Calculated properties

C2BiSbO6 (space group R3m) | optPBE-vdW | highest zone-centre vibration of the computed cell 1423 cm⁻¹
SrZn$_2$Cl$_4$F$_2$ (space group C2/m) | r2SCAN meta-GGA | highest zone-centre vibration of the computed cell 392.8 cm⁻¹
ZrTiF$_4$ (space group Pm) | HSE06+D3 | highest zone-centre vibration of the computed cell 524.3 cm⁻¹ | energy of mixing from TiF2 and ZrF2 in the R3m structure 16.95 meV/atom
MgZnCd$_2$STe$_3$ (space group Pm) | HSE06 hybrid DFT | highest zone-centre vibration of the computed cell 311.6 cm⁻¹ | energy of mixing from MgZn3STe3 and MgCd3STe3 in the Pm structure 3.722 meV/atom
SrCdF$_4$ (space group Cmc2$_1$) | DFT (PBEsol) | highest zone-centre vibration of the computed cell 457.4 cm⁻¹
BeZn$_2$SeS$_2$ (space group P3m1) | PET-OMat-S (machine-learned potential) | highest zone-centre vibration of the computed cell 525.3 cm⁻¹
Na2PbGeS4 (space group I-42m) | HSE06 hybrid DFT | highest zone-centre vibration of the computed cell 388.6 cm⁻¹
InAsO$_4$ (space group Cmmm) | HISS | highest zone-centre vibration of the computed cell 866.2 cm⁻¹
LaNi$_2$P$_2$ (space group I4/mmm) | PET-OMat-S (machine-learned potential) | highest zone-centre vibration of the computed cell 348.7 cm⁻¹
Hf$_2$Nb$_2$PdIn (space group Pm) | PET-OMat-S (machine-learned potential) | highest zone-centre vibration of the computed cell 202.5 cm⁻¹
B2PN (space group Amm2) | GFN1-xTB (tight binding) (remark: doubtful: it relaxed to a cell whose proportions differ from the given one's by over 8%) | highest zone-centre vibration of the computed cell 1185 cm⁻¹ | energy of mixing from BN and BP in the Fmm2 structure 349.1 meV/atom
CsKBiF$_6$ (space group P3m1) | DFT (PBEsol) | highest zone-centre vibration of the computed cell 460.3 cm⁻¹